Crystal & Case & Theory & Remark & Result \\
\hline
Al₂O₃(0001) (α phase, bare surface) & etch step *AlF2 + HF(g) → *AlF2-F + H (on 1 O) (HF splitting its H-F bond; once the site has reacted with 2 HF), cell area 1.37 nm² & r2SCAN+rVV10 & not checked against measurements & reaction energy (from the separated reactants to the product) -3.48 eV \\
Si₄₄O₆₆ model of amorphous SiOₓ with x = 1.5 & reaction Si-Si + NH3 → Si-NH2 + H-Si of one molecule with one Si-Si bond, at one representative 2.33 Å bond, attacked Si coordinated to 3 O and 1 Si, leaving Si coordinated to 1 O and 3 Si at 104°, 108° and 114° to that bond & r2SCAN+rVV10 & this method missed its lab check on reaction energies; the glass is a bond-switching model & reaction energy (from the free gas and the empty glass, negative if favourable) 0.09 eV \\
conversion of the ring species cyclo[CH₂CH₂CH₂CH₂CH]* to cyclo[CH₂CH₂CH₂CHCH]* with release of H* onto Mo(321) & - & optB88-vdW//rev-vdW-DF2 & not checked against measurements & reaction energy (each species adsorbed separately) -0.41 eV \\
reaction W(N(CH3)2)* + H* → W* + HN(CH3)2* on W(110) & - & optB88-vdW//rev-vdW-DF2 & this method puts whole depositions too far uphill & reaction energy (each species adsorbed separately) 0.58 eV \\
dissociation of Mo(HBr)NBr* into MoNBr* and HBr* on Mo/N-terminated β-Mo₂N(001) & - & r2SCAN+rVV10//rev-vdW-DF2 & this method puts whole depositions too far uphill & reaction energy (each species adsorbed separately) -0.17 eV \\
C₂H₅(ads) → C₂H₄(ads) + H(ads) on the Rh(211) surface & - & r2SCAN+rVV10//rev-vdW-DF2 & not checked against measurements; the slab's lower magnetic state isn't used & reaction energy (each species adsorbed separately) -0.50 eV \\
amorphous HfO₂ with 6.7 OH per 100 Å² of surface & reaction [C2H3O2]* + Hf(NEtMe)4 → NEtMe* + [C2H3O2]Hf(NEtMe)3* (Hf(NEtMe)4 = tetrakis(ethylmethylamido)hafnium) at a full inhibitor layer of acetic acid (bound by AcOH + OH* → C2H3O2* + H2O; 6.7 per nm²), less one molecule per cell,, supercell area of 1.19 nm² & HSE06-D3(BJ)//r2SCAN+rVV10 & not checked against measurements; one patch of a glass that a learned potential made & reaction energy (from the separated reactants to the adsorbed products) 0.65 eV \\
a-Si₃N₄ with 4.3 NH₂/nm² and 4.3 NH/nm² & reaction Ru(tmm)(CO)3 → Ru(tmm)(CO)2* + CO (Ru(tmm)(CO)3 = tricarbonyl(trimethylenemethane)ruthenium) at a full inhibitor layer of methanesulfonic acid (bound by MeSO3H + NH2* → CH3SO3* + NH3; 3.4 per nm²), less one molecule per cell,, supercell area of 1.16 nm² & optB88-vdW//r2SCAN+rVV10 & not checked against measurements; its edge-sharing tetrahedra may be unusually reactive; one patch of a glass that a learned potential made; the slab has a lower form & reaction energy (from the separated reactants to the adsorbed products) 0.35 eV; reaction energy (from the separated reactants to the separated products) 0.58 eV \\